[PBEsol+U+V] SnV3O9 (Cc, #9), element: V: mean U by linear response = 7.08 eV, mean V to the ligands by linear response = 1.82 eV, d share of the valence-band top by PBEsol+U+V = 45 %